DFT results

r2SCAN on r2SCAN+rVV10 geometries run on adsorbate-free Co (0001) facet, O atom (in C5O5W; bonded to C, and to Co of the surface; O-C 1.22 Å, O-surface Co 2.09 Å) of reacted W(CO)6 (split into C5O5W (on Co) and CO (on Co)), θ = 1.19 nm⁻² (remark: other products may be lower) finished: ground-state partial charge on O from Bader analysis = -1.14 e, Bader charge on O in the core-hole state, including the charge of the hole = -0.77 e, Bader electron gain ΔN of the adsorbate in response to core ionization (overestimates the transferred charge) = 0.90
r2SCAN+rVV10 on r2SCAN geometries run on interstitial Ni impurity in carbon-doped silicon oxide (SiCOH) with 2 CH3 per 3 Si, energetically preferred site of each cell, arithmetic mean over cells (remark: not checked against measurements; the glass is a bond-switching model) finished: (+2/+1) defect level above the top of the valence band = 1.14 eV, (+1/0) defect level above the top of the valence band = 3.40 eV, (0/−1) defect level above the top of the valence band = 5.21 eV
rev-vdW-DF2 run on atomic Cl adsorbate on the Mo(110) slab, 1.8 Cl atoms per nm², energetically preferred site finished: vibrational wavenumber of Cl in the frozen host (lowest of its three modes) = 139 cm-1, ν_mid(Cl) (middle of 3 modes, fixed host) = 145 cm-1, ν_max(Cl) (highest of 3 modes, fixed host) = 242 cm-1
transition-state theory on rev-vdW-DF2//r2SCAN+rVV10 run on bare (110) face of tungsten, reaction [C2H5O]* + Hf(NMe2)4 → NMe2* + [C2H5O]Hf(NMe2)3 (Hf(NMe2)4 = tetrakis(dimethylamido)hafnium) at a full inhibitor layer of ethanol (bound by EtOH → C2H5O* + ½ H2; 6.7 per nm²), less one molecule per cell,, 10 Pa gas pressure, 1.48 nm² cell (remark: not checked against measurements; from a constrained structure, not a true saddle; its electronic state is in doubt; the final products' energy is unknown; the reference layer relaxed to a lower form; with estimated vibrations) finished: log10(r_net / s⁻¹) per site at 150 °C, competing reactions neglected = -43.4, log10(r_net / s⁻¹) per site at 250 °C, competing reactions neglected = -36.4, log10(r_net / s⁻¹) per site at 350 °C, competing reactions neglected = -31.7
PBE0-D3(BJ) run on gaseous YCp3(CO) finished: permanent electric dipole moment = 0.68 D, highest occupied molecular orbital eigenvalue, ε_HOMO = -5.61 eV, theoretical HOMO-LUMO energy gap = 4.11 eV, zero point energy = 680.8 kJ/mol, molar entropy under standard conditions of pressure, 298 K = 541 J/(mol K), harmonic ν̃ of the most intense IR band = 792 cm-1
rev-vdW-DF2 run on bare Ru(0001), ordered monolayer of the alkyne C20H38 (R-C≡CH → RCC* + ½ H2, R = octadecyl), 5.29 molecules per nm², 1 per cell (remark: this kind of calculation missed its lab check; such tilts were far too large) finished: chain tilt θ_t away from the perpendicular to the surface = 2 deg
PBEsol (partly with r2SCAN force constants) + T-matrix and Boltzmann transport run on α-Al2O3 (R-3c), substitutional sulfur on the oxygen site, uncharged defects at 1E20/cm3, mean over crystal directions (remark: the same calculation in r2SCAN missed its lab check) finished: LTC at 300 K with a 20 nm boundary MFP = 10.9 W/(m·K), LTC at 300 K with a 100 nm boundary MFP = 17.7 W/(m·K), LTC at 300 K with a 1000 nm boundary MFP = 26.2 W/(m·K)
r²SCAN run on an O vacancy near the interface of amorphous HfO2 on amorphous InGaZnO4, 0.0 Å into the amorphous HfO2 from interface 1, total charge +1, reaction: H in the O vacancy → the vacancy + H on a nearby anion (remark: one path at one site in one model; an end point may not be fully relaxed; may include a change elsewhere in the stack; more than one step, with one saddle converged; the path dips below its start; only H's modes are counted; not checked against measurements) finished: ZPE correction to the forward barrier (H) = -0.056 eV, zero-point energy contribution to the forward reaction barrier for deuterium = -0.039 eV, change in reverse barrier height due to zero-point energy, H case = -0.185 eV, zero-point correction to the reverse barrier with deuterium = -0.131 eV, ZPE correction to ΔE_rxn with ordinary hydrogen (protium) = 0.129 eV, ZPE correction to ΔE_rxn with D in place of H = 0.092 eV